First-principles data

[DFT-r2SCAN] YRhPtSi2 [I-4m2], neutral O interstitial (O_i), 25-atom supercell, elemental reference states: defect formation enthalpy ΔH_f = -2.35 eV
[DFT-PBEsol] Pb7SSe5Te [Cm], neutral missing Pb atom (V_Pb) (site 5 of 7), 42-atom supercell, elemental reference states: defect formation enthalpy ΔH_f = 2.13 eV
[DFT-PBEsol] Ta2W2MoS10, neutral S vacancy (next to 1 Ta and 2 W) in a sheet, 30-atom cell, from the pure elements: defect formation enthalpy ΔH_f = 3.21 eV
[r²SCAN+D3(BJ)-ATM] ordered Sc0.5In0.5N [Pmc2_1], neutral interstitial Sc (Sc_i), 32-atom supercell, elemental reference states (remark: doubtful: it includes the strain energy of another functional's geometry): defect formation enthalpy ΔH_f = 1.78 eV
[DFT-HSE06] La2Ir3PdAl4 [P-4m2], neutral Al-on-Pd antisite defect (Al_Pd), 40-atom supercell, elemental reference states (remark: doubtful: it includes the strain energy of another functional's geometry): defect formation enthalpy ΔH_f = 1.55 eV
[r²SCAN+rVV10] W2S2SeTe [P3m1], neutral missing S atom (V_S) (site 1 of 4), 36-atom supercell, elemental reference states: defect formation enthalpy ΔH_f = 3.97 eV
[DFT (LDA)] Pb2CdSeTe2 [P3m1], neutral Cd-on-Te antisite defect (Cd_Te) (next to 6 Pb), 24-atom supercell, elemental reference states (remark: doubtful: it includes the strain energy of another functional's geometry): defect formation enthalpy ΔH_f = 2.11 eV
[DFT-r2SCAN] Pb5Sn3SSe7 [Pm], neutral Se-on-Pb antisite (site 2 of 5), 32-atom cell, from the pure elements: defect formation enthalpy ΔH_f = 2.15 eV
[PET-OMAD-S (machine-learned potential)] Cd6HgTe7 [P1], neutral missing Cd atom (V_Cd) (site 4 of 6), 28-atom supercell, elemental reference states: defect formation enthalpy ΔH_f = 2.30 eV
[DFT-PBEsol] K2Cd3SnP4 [P1], neutral Cu interstitial, 30-atom cell, from the pure elements: defect formation enthalpy ΔH_f = 0.88 eV
[DFT-r2SCAN] NbNi2Sn [Fm-3m], neutral missing Ni atom (V_Ni), 32-atom supercell, elemental reference states: defect formation enthalpy ΔH_f = 0.43 eV
[DFT-HSE06] MoCu3Se4 [P-43m], neutral Se-on-Mo antisite defect (Se_Mo), 32-atom supercell, elemental reference states (remark: doubtful: it includes the strain energy of another functional's geometry): defect formation enthalpy ΔH_f = 2.46 eV
[r²SCAN+rVV10] Ru4FeAl5 [P4/mmm], neutral Al-on-Ru antisite defect (Al_Ru) (8-fold site), 40-atom supercell, elemental reference states (remark: doubtful: it includes the strain energy of another functional's geometry): defect formation enthalpy ΔH_f = -0.32 eV
[DFT-PBEsol] Au2Ag7InSn2 [Amm2], neutral missing Ag atom (V_Ag) (next to 8 Ag and 4 Au), 36-atom supercell, elemental reference states: defect formation enthalpy ΔH_f = 0.99 eV
[DFT-PBEsol] NbSeBr3 [P2/c], neutral interstitial Nb (Nb_i), 40-atom supercell, elemental reference states (remark: doubtful: it includes the strain energy of another functional's geometry): defect formation enthalpy ΔH_f = 0.71 eV
[r²SCAN+D3(BJ)] SbTeBr [C2/m], neutral Te-on-Br antisite defect (Te_Br), 36-atom supercell, elemental reference states: defect formation enthalpy ΔH_f = 1.41 eV
[DFT-r2SCAN] Zr4Ti3N7 [P-1], neutral Zr-on-Ti antisite defect (Zr_Ti) (site 1 of 2), 28-atom supercell, elemental reference states: defect formation enthalpy ΔH_f = 0.04 eV
[DFT-HSE06] Y2PdGa [P2_1/m], neutral missing Y atom (V_Y) (next to 4 Ga and 3 Pd), 32-atom supercell, elemental reference states (remark: doubtful: it includes the strain energy of another functional's geometry): defect formation enthalpy ΔH_f = 3.01 eV
[AM05] In7GaP3As5 [P1], neutral missing As atom (V_As) (site 3 of 5), 32-atom supercell, elemental reference states (remark: doubtful: it includes the strain energy of another functional's geometry): defect formation enthalpy ΔH_f = 2.44 eV
[PET-MAD-S 1.6 (machine-learned potential)] Sc8P3Te3S [R-3m], neutral missing Sc atom (V_Sc) (5-fold site), 30-atom supercell, elemental reference states: defect formation enthalpy ΔH_f = 2.05 eV
[r²SCAN+D3(BJ)] Al7P2As5 [Cm], neutral missing As atom (V_As) (site 3 of 5), 42-atom supercell, elemental reference states (remark: doubtful: it includes the strain energy of another functional's geometry): defect formation enthalpy ΔH_f = 4.61 eV
[AM05] WRu3Ge4 [R3], neutral Ge-on-Ru antisite defect (Ge_Ru), 32-atom supercell, elemental reference states (remark: doubtful: it includes the strain energy of another functional's geometry): defect formation enthalpy ΔH_f = 1.80 eV
[WC] ScBiTe3, neutral Sc vacancy in a sheet, 35-atom cell, from the pure elements (remark: doubtful: it includes the strain energy of another functional's geometry): defect formation enthalpy ΔH_f = 5.30 eV
[SCAN+rVV10] Sn2Ge4SeTe5 [Pm], neutral interstitial Sn (Sn_i), 48-atom supercell, elemental reference states (remark: doubtful: it includes the strain energy of another functional's geometry): defect formation enthalpy ΔH_f = 0.74 eV